| crystal | symmetry | theory | cell volume per atom [A^3/atom] |
|---|---|---|---|
| Heusler Ru$_2$TaGa | - | DFT (r2SCAN) | 14.5 |
| Li$_{15}$Mg$_9$Pd$_{11}$AgSn$_{12}$ | P3m1 | r2SCAN+rVV10 | 16.6 |